Computed values

Compound & Space group & System & Theory & Remark & Result \\
\hline
YAG (YAG) & - & $\mathrm{Sn_{Y}}$ & r2SCAN with HSE06 band edges & the host's gap may be too narrow; this method missed its lab check & transition level above valence band (+1/-1) 3.98 eV; transition level below conduction band (+1/-1) 2.27 eV \\
N_Se point defect in 1L Janus WSSe (2H), free-standing & - & - & r2SCAN+rVV10 + spin-orbit coupling & such values missed their lab check & transition level above valence band (+1/0) -0.36 eV; transition level below conduction band (+1/0) 1.94 eV; transition level relative to the vacuum level (+1/0) -5.79 eV; transition level above valence band (0/-1) 0.58 eV; transition level below conduction band (0/-1) 1.00 eV; transition level relative to the vacuum level (0/-1) -4.85 eV \\
Ni atom at an interstitial site inside a suspended 1T-PtSe$_2$ monolayer & - & - & dielectric-dependent range-separated hybrid r2SCAN & the same atoms are lower as another defect; such values missed their lab check & transition level above valence band (+1/0) 0.40 eV; transition level below conduction band (+1/0) 2.07 eV; transition level relative to the vacuum level (+1/0) -6.04 eV \\
4H-SiC & P63mc & interstitial F, in its lowest form at each charge & HSE06 & not checked against measurements & transition level above valence band (+1/-1) 0.94 eV; pressure coefficient of the transition level's height above the valence band (+1/-1) -4 meV/GPa; pressure coefficient of the transition level's depth below the conduction band (+1/-1) 6 meV/GPa \\
zinc-blende indium arsenide & - & $\mathrm{Cr_{i}}$ & DD-RSH-CAM & a lower state may be missing; spin-orbit coupling matters here, and is left out; less sure for a partly filled d or f shell; a charge may not be stable; this method missed its lab check & transition level above valence band (+2/+1) 0.05 eV; transition level below conduction band (+2/+1) 0.49 eV \\
ordered Hf$_{0.5}$Zr$_{0.5}$O$_2$ & Cmmm, no. 65 & $\mathrm{W_{Hf}}$ & DD-RSH-CAM & spin-orbit coupling matters here, and is left out; less sure for a partly filled d or f shell & transition level above valence band (+2/+1) 3.60 eV; transition level below conduction band (+2/+1) 2.85 eV; transition level above valence band (+1/0) 4.20 eV; transition level below conduction band (+1/0) 2.25 eV; transition level above valence band (0/-1) 4.72 eV; transition level below conduction band (0/-1) 1.73 eV \\
monoclinic ZrO2 & P21/c & Te on O's site, on the O site with 3 Zr neighbours at a mean 2.09 Å, net spin 0 μB at charge +2 and 1 μB at charge +1, in a metastable form at charge +1 & r²SCAN & it has rearranged away from the named sites; one charge is never the lowest (negative U); this method missed its lab check & transition level above valence band (+2/+1) 2.60 eV; transition level below conduction band (+2/+1) 1.55 eV \\
Pd_W in free-standing monolayer 2H-WSe$_2$ & - & - & r2SCAN+rVV10 & such values missed their lab check & transition level above valence band (-1/-2) 2.10 eV; transition level below conduction band (-1/-2) -0.40 eV; transition level relative to the vacuum level (-1/-2) -3.24 eV \\
B20 ruthenium monosilicide & - & $\mathrm{B_{Si}}$ & r2SCAN with HSE06 band edges + a hydrogenic model with r2SCAN's band mass & an unsure finite-size correction; a level near a band edge may be too shallow; spin-orbit coupling matters here, and is left out; this method missed its lab check & transition level above valence band (0/-1) 0.01 eV; transition level below conduction band (0/-1) 0.73 eV \\
rock-salt magnesium oxide & - & $\mathrm{Al_{i}}$ & DD-RSH-CAM + a hydrogenic model with r2SCAN's band mass & a lower state may be missing; the host's gap may be too wide; this method missed its lab check & transition level above valence band (+1/0) 8.47 eV; transition level below conduction band (+1/0) 0.05 eV \\
N on O's site in amorphous In-Ga-Zn oxide (In:Ga:Zn = 1:3:2) & - & at an O site originally bonded to Ga at 1.82 Å, Ga at 1.88 Å, Zn at 1.94 Å & r²SCAN & a learned potential made the glass; not checked against measurements, and a related check on crystals missed; one site in one model & transition level above valence band (+1/-1) 0.66 eV \\
disilicon dinitride oxide (Si$_2$ON$_2$) & Cmc2$_1$, no. 36 & $\mathrm{Zn_{Si}}$ & r2SCAN with HSE06 band edges + a polaron self-interaction correction & an unsure finite-size correction; the host's gap may be too narrow; the carriers probably lie mostly on the host's atoms & transition level above valence band (-1/-2) 2.57 eV; transition level below conduction band (-1/-2) 4.05 eV \\
beta-gallium oxide & - & $\mathrm{Cr_{i}}$ & HSE06 & a lower state may be missing; less sure for a partly filled d or f shell; a charge may not be stable; the host's gap may be too narrow; this method missed its lab check & transition level above valence band (+2/+1) 3.82 eV; transition level below conduction band (+2/+1) 0.41 eV; transition level above valence band (+1/0) 3.98 eV; transition level below conduction band (+1/0) 0.25 eV \\
rhombohedral YOF & R-3m & Ta on Y's site & r2SCAN with HSE06 band edges & spin-orbit coupling matters here, and is left out; less sure for a partly filled d or f shell; the host's gap may be too narrow & transition level above valence band (+2/+1) 4.55 eV; transition level below conduction band (+2/+1) 2.08 eV; transition level above valence band (+1/0) 4.96 eV; transition level below conduction band (+1/0) 1.67 eV \\
hexagonal lanthanum oxide & - & $\mathrm{Ta_{La}}$ & r2SCAN with HSE06 band edges & spin-orbit coupling matters here, and is left out; less sure for a partly filled d or f shell; r2SCAN misplaces the host's 4f levels; a charge may not be stable; the host's gap may be too narrow & transition level above valence band (+2/+1) 4.22 eV; transition level below conduction band (+2/+1) 1.07 eV; transition level above valence band (+1/0) 4.33 eV; transition level below conduction band (+1/0) 0.96 eV; transition level above valence band (-2/-3) 4.75 eV; transition level below conduction band (-2/-3) 0.53 eV \\
α-quartz GeO2 & P3121 & interstitial Ti & HSE06 & a lower state may be missing; less sure for a partly filled d or f shell; the host's gap may be too narrow; this method missed its lab check & transition level above valence band (+4/+3) 1.37 eV; transition level below conduction band (+4/+3) 4.48 eV; transition level above valence band (+3/+2) 2.05 eV; transition level below conduction band (+3/+2) 3.81 eV; transition level above valence band (+2/+1) 3.49 eV; transition level below conduction band (+2/+1) 2.36 eV \\
monoclinic hafnium oxide & P2$_1$/c, no. 14 & $\mathrm{Cr_{Hf}}$ & r2SCAN with HSE06 band edges & less sure for a partly filled d or f shell; the host's gap may be too narrow; this method missed its lab check & transition level above valence band (+2/+1) 0.77 eV; transition level below conduction band (+2/+1) 4.91 eV; transition level above valence band (+1/0) 1.13 eV; transition level below conduction band (+1/0) 4.55 eV; transition level above valence band (0/-1) 1.79 eV; transition level below conduction band (0/-1) 3.89 eV \\
Cl_Te in free-standing monolayer 2H-WTe$_2$ & - & - & r2SCAN+rVV10 + spin-orbit coupling & depends on the cell's size; a carrier spreads over the cell; such values missed their lab check & transition level above valence band (+1/0) 0.53 eV; transition level below conduction band (+1/0) 0.33 eV; transition level relative to the vacuum level (+1/0) -4.06 eV; transition level above valence band (0/-1) 0.77 eV; transition level below conduction band (0/-1) 0.08 eV; transition level relative to the vacuum level (0/-1) -3.82 eV \\
Pd_S in free-standing monolayer 1T-SnS$_2$ & - & - & rev-vdW-DF2 & such values missed their lab check & transition level above valence band (+1/0) 0.17 eV; transition level below conduction band (+1/0) 1.32 eV; transition level relative to the vacuum level (+1/0) -6.78 eV \\
an adatom of In on free-standing monolayer InSe & - & - & dielectric-dependent range-separated hybrid r2SCAN & a shallow level, mostly set by the cell's size; depends on the cell's size; such values missed their lab check & transition level above valence band (+1/0) 2.44 eV; transition level below conduction band (+1/0) 0.74 eV; transition level relative to the vacuum level (+1/0) -4.51 eV \\
alpha-gallium nitride & - & $\mathrm{Mo_{i}}$, net spin 2 μB at charge +4 and 3 μB at charge +3, in a metastable form at charge +4 & HISS & an unsure charge correction; this method missed its lab check & transition level above valence band (+4/+3) 0.51 eV; transition level below conduction band (+4/+3) 3.54 eV \\
β-silicon nitride & - & $\mathrm{Ta_{Si}}$, net spin 1 μB at charge -2 and 0 μB at charge -3 & HISS & this method missed its lab check & transition level above valence band (-2/-3) 6.13 eV; transition level below conduction band (-2/-3) 0.50 eV \\
one excess Ru atom in hydrogenated a-SiN at 20 at.% H & - & mean over cells' lowest sites & HSE06 on r2SCAN geometries & not checked against measurements; the glass is a bond-switching model; charge or spin leaves the guest in some cells; an electronic state is unsure; the guest binds to a flaw of the glass in some cells; this method may prefer other sites & transition level above valence band (+3/+2) 0.06 eV \\
Al$_3$YN$_4$ & Cm, no. 8 & $\mathrm{Na_{Al}}$, an ordered alloy, on the 2a site with 4 N neighbours at a mean 1.95 Å & HSE06 & the host's gap may be too narrow & transition level above valence band (0/-2) 1.33 eV; transition level below conduction band (0/-2) 2.41 eV \\